Calculated properties

With DFT-r2SCAN, we obtain for tetragonal AuPd₃Si₄Yb₂ (space group P4̄m2) an E_f of -0.80 eV atom⁻¹.

With DFT-r2SCAN, we obtain for LaMgCu (space group Pmma) a mean Bader atomic volume of lanthanum of 26.7 Å³, a mean Bader atomic volume of magnesium of 14.0 Å³ and a mean Bader atomic volume of copper of 31.9 Å³.

With DFT-r2SCAN, we obtain for tetragonal Mn₅ScV₄ (space group P4/mmm) an imaginary dielectric function ε2 (interband only) at 3 eV of 20 and an imaginary dielectric function ε2 (interband only) at 5 eV of 9.2.

With r2SCAN+rVV10 shifted to the HSE06 gap, we obtain for monoclinic C₁₂H₁₄N₂NiO₄ (space group C2/c) a long-wavelength limit of the optical refractive index n∞ of 1.69, a clamped-ion dielectric permittivity ε(∞) of 2.84, a refractive index at 589 nm of 1.72, a double refraction at long wavelengths of 0.128, a Δn(589 nm) of 0.144 and an Abbe number Vd of 27.

Calculations on Fe2NiPd6 (space group Fmmm) with DFT-r2SCAN yield a magnetisation μ0M of 0.87 T and a spin polarisation at the Fermi level of -53 %.

With DFT-HSE06, we obtain for orthorhombic MoF₄ (molybdenum tetrafluoride) (space group Fmmm) a calculated VBM–CBM gap of 2.02 eV.

Calculations on BiCuOS (space group C2221) with DFT-r2SCAN yield a volume of 19.2 Å^3/atom.

Calculations on orthorhombic MgMnS₄Ti (space group Imma) with DFT-r2SCAN yield a shear elastic modulus of 24.3 GPa, a Young's modulus of 65.6 GPa, a Poisson's ratio ν of 0.35, a mass per unit volume of 3.03 g/cm³, a K of 73.5 GPa and a universal elastic anisotropy (AU) of 1.7.

With DFT-r2SCAN, we obtain for tetragonal Au₅GeIn (space group P4/mmm) a 4s orbital population per Ge atom (occupied states) of 1.6, a germanium 4s band centre (filled states only, Fermi level at zero) of -9.11 eV, a 4p orbital population per Ge atom (occupied states) of 3.1 and a germanium 4p band centre (filled states only, Fermi level at zero) of -4.48 eV.

Calculations on orthorhombic La₂Pt₅Zn₃ (space group Ibam) with DFT-r2SCAN yield a real part of the dielectric function at 633 nm of 0.15 and an ε2 at 633 nm of 21.

Calculations on tetragonal PdTi₁₂Zn₃ (space group P4/mmm) with DFT-r2SCAN yield a 3d orbital population per Ti atom (occupied states) of 3.0, a titanium 3d band centre (filled states only, Fermi level at zero) of -1.17 eV, a 4d orbital population per Pd atom (occupied states) of 9.2, a palladium 4d band centre (filled states only, Fermi level at zero) of -3.66 eV, a 3d orbital population per Zn atom (occupied states) of 9.9 and a zinc 3d band centre (filled states only, Fermi level at zero) of -6.94 eV.

With DFT-r2SCAN, we obtain for tetragonal AuHf₃In₂ (space group P4/mmm) a bare conduction-electron plasma energy Ep of 4.49 eV, a minimum unscreened plasma energy over polarizations of 3.98 eV, an energy of the lowest-lying plasmon of 13.85 eV, a localized surface plasmon resonance quality factor −ε1/ε2 at 633 nm of 0.03, a solar absorptance of an opaque sample of 43 % and a VLT (10 nm film) of 32 %.